Simulation summary

At the PBE0-D3(BJ)//ωB97X-D3(BJ) level, the gas-phase silylation Ir(CH2CHCHCH2)Cp + SiH4 → Ir(CH2CHCHCH2)(SiH3) + CpH (remark: not checked against measurements) shows a transition-state enthalpy at 298 K (relative to the separated reactants, singlet path, step 1 of 2) of 103.8 kJ/mol.
According to rev-vdW-DF2, a 2-atom Cu cluster on Ge(100)-(2×1):H with one H on each dimer atom (minimum-energy configuration found, non-reacted with the surface) (remark: the same calculation in r2SCAN+rVV10 missed its lab check; an atom lies within the surface; includes the cost of raising sunken adatoms to the surface; rests on an intact structure that is metastable against reacting with the surface) has a binding energy per atom against isolated adatoms (positive if bound) of 0.42 eV and an energy to detach one atom as an isolated adatom of 0.84 eV.
At the r²SCAN ΔSCF on r²SCAN+rVV10 geometries level, a surface O atom (bonded to Hf, and to Cl of the adsorbate; 1.2 Å above the adsorbate-free surface's top heavy atom) beside reacted ClF3 (split into ClF (on O) and 2 × F (on Hf)) on pristine (-111) facet of m-HfO2 (adsorbed at a surface density of 0.76 × 10¹⁴ per cm²) (remark: its lab check passed, but had no case like this; other products may be lower; less sure, as electrons probably drifted into a level that the hole pulls down) shows a core-level O 1s binding energy (from the vacuum level of the adsorbate-free surface, calibrated to one measured line) of 538.84 eV, a core-level O 1s binding-energy shift (relative to the substrate's own line) of 3.36 eV and a final-state (screening) part of the O 1s shift (relative to the substrate's own line) of 0.90 eV.
At the rev-vdW-DF2 level, the reaction Ni(dmap)* + H* → Ni* + Hdmap* on Al/Ni-terminated NiAl(110) (Hdmap: 1-dimethylamino-2-propanol, dmap: 1-dimethylamino-2-propoxide) (remark: this method missed its lab check) shows an activation barrier from the separately adsorbed reactants of 1.66 eV.
According to HSE06, an oxygen divacancy in beta-gallium sesquioxide (space group C2/m, #12) (at O sites with 3 Ga neighbors (average 1.91 Å) and 3 Ga neighbors (average 1.87 Å), spin moment 1 μB in the +3 charge state and 0 μB in the +2 charge state, with the +3 charge state in a metastable structure) (remark: one charge is never the lowest (negative U); the pair isn't bound at some charges; such energies were too low in their lab check) has a vertical emission energy if radiative (electron capture at charge +3) of 1.84 eV.
According to optB88-vdW//PBE0-D3(BJ), the gas-phase reaction Sc(Me-amd)3 → Sc(Me-amd)2(CH3) + CH3NCNCH3 (Me-amd: N,N'-dimethylacetamidinate) (remark: not checked against measurements) has a reaction enthalpy at 298 K of 257.8 kJ/mol.
According to r²SCAN+rVV10, C2F4 adsorbed on α-cristobalite SiO2(101) with 4.9 single silanols per nm² (coverage 0.61 per nm², intact) (remark: at best metastable, as a reacted form is lower in r2SCAN+rVV10) has a shortest hydrogen bond (O-H···F, from the surface's H to the acceptor) of 2.17 Å, a largest change in C-F bond length on adsorption of 0.012 Å and a largest change in C-C bond length on adsorption of -0.001 Å.
At the transition-state theory on optB88-vdW//r²SCAN+rVV10 level, MoO2Cl2 adsorbed on a full inhibitor layer of acetylacetone (enol) (bound by Hacac + OH* → C5H7O2* + H2O; 3.0 per nm²), less one molecule per cell, on hydroxylated monoclinic ZrO2(-111), with 4.5 bridging OH per nm² (1.33 nm² cell) (remark: not checked against measurements; the reference layer relaxed to a lower form; with estimated vibrations) shows a Arrhenius activation energy of molecular desorption (400 °C) of 1.30 eV, a log10 of the rate constant of molecular desorption in s⁻¹ (250 °C) of 6.1, a log10 of the rate constant of molecular desorption in s⁻¹ (400 °C) of 8.9 and a log10 of the rate constant of molecular desorption in s⁻¹ (550 °C) of 10.7.
At the r2SCAN level, interstitial C next to interstitial H in 4H-SiC (space group P63mc) (4H polytype, charge -1, on the C site with 4 Si at 1.88 to 1.90 Å) (remark: such values missed their lab check) shows an initial-state C 1s binding-energy shift from the perfect crystal (one atom 3.2 Å from the defect's centre, the lower in value of 2 sorts there) of -0.41 eV, an initial-state C 1s binding-energy shift from the perfect crystal (one atom 3.2 Å from the defect's centre, the higher in value of 2 sorts there) of -0.25 eV and an initial-state C 1s binding-energy shift from the perfect crystal (one atom 3.5 Å from the defect's centre) of -0.73 eV.
According to r²SCAN on HSE06 geometries, O on C's site next to a vacancy of C in C (space group Fd-3m) (charge 0, spin 1, about C3v symmetry, nucleus: C with 4 C at 1.49 to 1.55 Å, 1.49 Å from the atom with the most spin, mean of 3 alike) (remark: in a test radical the isotropic part was over 25% off the all-electron value) has an isotropic ¹³C hyperfine coupling a of -10.5 MHz and an axial ¹³C hyperfine coupling b (A∥ = a + 2b) of 0.65 MHz.
At the r²SCAN ΔSCF level, a silver dopant on an indium site in bixbyite diindium trioxide (charge 0, on the In site with 6 O at 2.13 to 2.23 Å, atom: In with 6 O at 2.06 to 2.25 Å, 3.9 Å from the defect) (remark: such values missed their lab check, which had only other elements) shows a core-level In 3d binding-energy shift (relative to the same site in the perfect crystal) of -0.20 eV, a core-level In 3d binding-energy shift (relative to the mean over In's sites in the perfect crystal) of -0.18 eV, an initial-state part of the In 3d shift (relative to the same site in the perfect crystal) of -0.19 eV and a final-state (screening) part of the In 3d shift (relative to the same site in the perfect crystal) of -0.01 eV.
According to r2SCAN, an O atom (bonded to 2 In and 1 Ga; 2.96 Å from the defect) at an O vacancy holding one H (charge +1; as H on metal; the missing O was bonded to 2 In, 1 Ga and 1 Zn; nearest metals In at 2.1 Å, In at 2.3 Å, Ga at 2.3 Å, Zn at 3.0 Å and Zn at 3.4 Å) in amorphous oxide with a metal composition of In:Ga:Zn = 2:1:3 (remark: such values missed their lab check; a learned potential made the glass) has a quadrupole coupling C_Q of ¹⁷O of -5.11 MHz and a field-gradient asymmetry η of 0.76.